Calculated properties

Crystal  Space group  System  Theory  Remark  Work function [eV]
MgSc4Zr  P4/mmm  (110) surface, 11.3 Å film  DFT-PBEsol  -  3.22
TiCoP  Pnma  (001) surface, 6.8 Å film  HISS  -  3.60
Zr2FeSi2(010) surface  C2/m, #12  3.9 Å slab  SG4  -  4.12
Hf2TiSe2Te4  C2/m, #12  2D sheet, 2-layer slab  HSE06+D3(BJ)  -  4.92
La4Ir2Rh(110) surface  C2/m, #12  12.2 Å slab  HSE12s  -  2.61
Ti4IrCo(110) surface  P4/mmm, #123  8.5 Å slab  DFT-r2SCAN  -  4.15
MgTi2Pt2(100) surface  P4/mbm, #127  7.5 Å slab  optB88-vdW  -  4.35
VTaO4(001) surface  P21/c, #14  5.0 Å slab  DFT-PBEsol  -  4.44
FeCo5Zn2(100) surface  I4/mmm, #139  5.9 Å slab  DFT-HSE06  doubtful: the cells may be in different spin or electronic states, so their differences needn't come from the stated change  4.68
Hf5TaRu6  Immm  (001) surface, 6.8 Å film  DFT-PBEsol  -  4.44
SrMgLaIn  -  slab cut parallel to the (110) plane, thickness ~14 Å, Cd replacing the outermost In atoms  DFT-HSE06  -  2.98
Sr4Mg3Zn2  -  slab cut parallel to the (110) plane, ~8 Å thick, indexed on the ordered crystal's axes, outermost Zn replaced by Cd  DFT-r2SCAN  -  2.71
LaRh2NiGa4  R-3m  (10-10) surface, 6.0 Å film  BEEF-vdW  -  4.16
Mg2Ga2Al3(100) surface  C2/m, #12  14.2 Å slab  DFT-HSE06  -  4.01
CaZnAl  -  (100) film, about 9 Å thick (on the ordered crystal's own axes), with In for the outermost Al  DFT-HSE06  -  3.78
Pd8ZnIn2(110) surface  C2/m, #12  3.9 Å slab  DFT-r2SCAN  -  4.60